Formula, Space group, Case, Method, Remark, Result
VPd2NiGe2, "P2_1/m, monoclinic", "(001) face, film thickness 21.6 Å", PET-OMat-S (machine-learned potential), -, γ_surf 1.65 J m⁻²
In7AlAs8, "I-4m2, tetragonal", "Sn substitutional on In (site 2 of 2), 1 out of 14", r2SCAN, -, unit-cell edge length a 8.600 angstrom; c-axis length 12.11 angstrom; average distance from the dopant site to its 4 nearest neighbors 2.650 angstrom; volumetric strain based on volume per atom 1.018 %
Rb2Cd2OSeS, "P-1, triclinic", -, HSE06, -, E_f -1.07 eV atom⁻¹
LiO2Cl, "P4_2/ncm, tetragonal", -, evGW0@r²SCAN, -, computed energy gap 6.71 eV
TiIrGa5, "P4/mmm, tetragonal", "Hg substitutional on Ga (11-fold site), 1 out of 20", v2-sregTM, "doubtful: the cells may differ in a second way, such as a distortion that only some of them made, so their differences needn't come from the stated change", density of states within about 0.4 eV of the Fermi energy 0.388 states/eV per atom
SrTeF6, "C2/m, monoclinic", "(100) face, film thickness 8.9 Å", LDA, doubtful: it includes the strain energy of another functional's geometry, γ_surf 0.40 J m⁻²
wurtzite zinc monoselenide, "P6_3mc, hexagonal", "C substitutional on Se, 1 out of 18", r2SCAN, "doubtful: the moment doesn't fit the electron count, so bands are partly filled on this k-mesh", total spin moment ms of the cell 1.185 μB; highest spin magnetic moment among all atomic sites 0.391 μB
Ta3MoZn8, "P3m1, trigonal", "neutral Zn vacancy (site 2 of 4), supercell size: 36 atoms", BEEF-vdW, -, density of states within about 0.4 eV of the Fermi energy 0.507 states/eV per atom
PtTe5, "P2/m, monoclinic", "(100) face, film thickness 15.3 Å", r2SCAN, doubtful, density of states within about 0.2 eV of the Fermi energy 0.472 states/eV per atom
TaNb2MoCo12, I4mm, "neutral Co vacancy (site 2 of 4), 32-atom cell, from the pure elements", PBEsol, -, ΔEf 2.12 eV
In7GaTe3Se5, "P3m1, trigonal", "neutral Se vacancy (site 3 of 5), 48-atom supercell, elemental reference states", r²SCAN+rVV10, doubtful: it includes the strain energy of another functional's geometry, ΔEf 2.82 eV
LaTaGe, "P4/nmm, tetragonal", -, r2SCAN, -, E_f -0.58 eV atom⁻¹
W2CoNi2Si4, Imm2, -, r2SCAN, -, density of states within about 0.4 eV of the Fermi energy 0.457 states/eV per atom; isotropic shear modulus μ (Hill approximation) 77.46 GPa; Hill-averaged Young's modulus 205.8 GPa; Hill-averaged Poisson ratio 0.328; longitudinal sound speed in the polycrystalline material 5.904 km s⁻¹; aggregate shear-wave velocity VS 2.986 km s⁻¹
ZrTa3V8, "P3m1, trigonal", "neutral vanadium vacancy (site 1 of 4), 36-atom supercell, elemental reference states", r2SCAN, -, ΔEf 2.55 eV
Sr2Ag5Zn5, "Pmmm, orthorhombic", "Zr substitutional on Sr (next to 10 Ag and 8 Zn), 1 out of 4", PBEsol, -, density of states within about 0.4 eV of the Fermi energy 0.478 states/eV per atom
BaYMn4P4, "P4/mmm, tetragonal", "Se substitutional on P (4-fold site), 1 out of 16", r2SCAN, -, unit-cell edge length a 3.772 angstrom; c-axis length 11.85 angstrom; average distance from the dopant site to its 4 nearest neighbors 2.501 angstrom; volumetric strain based on volume per atom 1.136 %
Zn4STe3, I-42m, "(100) surface, 14.7 Å film", HSE12s, "doubtful: differences from other cells or methods may come from unequal k-meshes, smearings or other settings", computed min. direct gap 1.678 eV
KHBr2, "P6_3/mmc, hexagonal", "neutral Br vacancy, 32-atom supercell, elemental reference states", PET-OMat-S+D3(BJ) (machine-learned potential), -, ΔEf 3.65 eV
tungsten hemiboride (W2B), "I4/mcm, tetragonal", -, PBEsol, -, density of states within about 0.2 eV of the Fermi energy 0.578 states/eV per atom
ZrTi2Sn2S10, C2/m, "sheet, 1 layer", rVV10, -, effective mass of electrons 0.71 m_0
TiFeSi, Pnma, "(010) surface, 7.7 Å film", PBEsol, -, average nearest-neighbor distance 2.324 angstrom; geometric slab thickness excluding atomic radii 6.133 angstrom; minimum nearest-neighbour distance 2.244 angstrom
Y5CuGa4, "P4/mmm, tetragonal", "(101) face, film thickness 13.7 Å", PBEsol, -, γ_surf 1.40 J m⁻²
WSb2S, "C2/m, monoclinic", "(010) face, film thickness 6.4 Å", PBEsol, -, density of states within about 0.2 eV of the Fermi energy 0.479 states/eV per atom
titanium monoaluminide (TiAl), "P3m1, trigonal", "Nb substitutional on Ti (site 1 of 5), 1 out of 20", HSE06, -, substitution energy E_sub 0.27 eV
HfTa2Al2, -, "(100) film, about 11 Å thick (on the ordered crystal's own axes), with Ga for the outermost Al", r2SCAN, -, E_vac − EF 4.18 eV
TiPt7, "C2/m, monoclinic", "Nb substitutional on Ti, 1 out of 4", r2SCAN, -, unit-cell edge length a 5.562 angstrom; b lattice parameter 5.561 angstrom; c-axis length 8.370 angstrom; average distance from the dopant site to its 12 nearest neighbors 2.758 angstrom; volumetric strain based on volume per atom 0.535 %
Cr3Si-type V3Ni, -, "Cd substitutional on Ni, 1 out of 8", PBEsol, -, density of states within about 0.4 eV of the Fermi energy 1.340 states/eV per atom
breyite (monocalcium silicate), -, "Bi substitutional on Si (site 1 of 3), 1 out of 6", PBEsol, -, substitution energy E_sub 7.62 eV
LaScBi2O6, "R3, rhombohedral", "P substitutional on O (site 2 of 2), 1 out of 24", HSE06, -, unit-cell edge length a 6.143 angstrom; c-axis length 15.52 angstrom; average distance from the dopant site to its 4 nearest neighbors 2.721 angstrom; volumetric strain based on volume per atom 4.846 %
Ta2Cr2O11, "R-3m, rhombohedral", -, TM, doubtful: it includes the strain energy of another functional's geometry, E_f -2.13 eV atom⁻¹
BaRh2Sb, R-3m, -, HSE06, doubtful: it includes the strain energy of another functional's geometry, E_f -0.76 eV atom⁻¹
Ba2SrHf2O7, "I4/mmm, tetragonal", "Ca substitutional on Ba, 1 out of 4", PBEsol, -, substitution energy E_sub 0.53 eV